First-principles data

With r²SCAN, we obtain for GaAl6NP6 (space group Cm) a cell length a of 16.25 Å, a b-axis lattice constant of 3.763 Å and a unit cell dimension c of 9.209 Å.
With r²SCAN, we obtain for Sb substituting for Sn in SrIr2GaSn (space group Cmme) (1 in 6) a mean density of states in a window of roughly ±0.4 eV centred on E_F of 0.419 states/eV per atom.
With r²SCAN, we obtain for the (110) surface of PdCuZnAl (space group F-43m) (4.2 Å film) a surface energy σ of 1.35 J m⁻².
With PBEsol, we obtain for Zn substituting for Au (next to 6 Al and 3 Sc) in ScAuAl (space group P-62c) (substitution level 1/12) a substitution energy of 1.10 eV.
Calculations on NbMoSe3Te (space group Pmn21) with rVV10 yield a mean density of states in a window of roughly ±0.4 eV centred on E_F of 0.693 states/eV per atom, a G_Hill of 21.95 GPa, a Young's modulus (Voigt–Reuss–Hill average) of 56.34 GPa and a Hill-averaged Poisson ratio of 0.283.
With HSE06, we obtain for Ru2PtAg(11-20) surface (space group R3m) (6.8 Å thick layer) a work function φ of 4.44 eV.
With LDA, we obtain for a neutral Ge vacancy in Ti5Ge3O (space group P63/mcm) (36-atom cell, from the pure elements) (remark: doubtful: it includes the strain energy of another functional's geometry) a formation energy of 3.75 eV.
Calculations on Ba3Sr2Ca (space group Cmmm) with PET-OMAD-S (machine-learned potential) yield a lowest zone-centre optic mode frequency (negative when imaginary) of 29.44 cm-1.